Simulation summary

Task: estimate the rVV10 result for Hf1 Ir2 Si4 Ti1 (Pm).
Answer: average DOS within approximately ±0.2 eV of the Fermi level 0.568 states/eV per atom

Q: What does PBE+D3(BJ) give for Ga2SbAs (Pmm2)?
A: The calculated band gap is 0.00 eV.
Measurements on GaAs0.5Sb0.5 (alloy, F-43m) find a band gap of 0.81 eV.

Q: What does LDA give for YSc2Al3N6 (Cm)?
A: The m_e* is 0.33 m₀.

Q: What does r2SCAN give for Ba4 In1 Nb1 O8 (C2/m) (at p = 6 GPa)?
A: The longest center-to-vertex distance in the In coordination polyhedron is 2.187 Å and the volumetric change is -4.713 %.